First-principles data

Crystal; Symmetry; System; Method; Remark; ΔE_f [eV/atom]
MgZnSe2; P63mc, hexagonal; -; PBE; -; -1.0
CdHgZnS3; P3m1, trigonal; -; PBE; -; -0.5
Cs2CuInBr6; I4/mmm; -; MACE-MPA-0 (machine-learned potential); -; -1.3
In2GaP3; Cmc21; -; PET-OMat-S+D3(BJ) (machine-learned potential); -; -0.3
ThCu2H2; P6/mmm; -; PBEsol; -; -0.3
GaB3N2P2; P21/m, monoclinic; -; PBE+D3; doubtful: it includes the strain energy of another functional's geometry; -0.1
La2Pd2Bi; P4/mbm; -; rSCAN; doubtful: it includes the strain energy of another functional's geometry; -1.0
WSiC2; Cm, monoclinic; -; LAK; doubtful: it includes the strain energy of another functional's geometry; 0.3
TaNbC2; C2/m; C2/m order; revPBE; doubtful: it includes the strain energy of another functional's geometry; -0.6
In5AlSb2As4; Pmm2, orthorhombic; -; LAK; doubtful: it includes the strain energy of another functional's geometry; -0.4
NaNi5F12; Cmmm, orthorhombic; -; PBE+U; -; -2.3
TaWS4; P-6m2, hexagonal; -; LAK; doubtful: it includes the strain energy of another functional's geometry; -1.0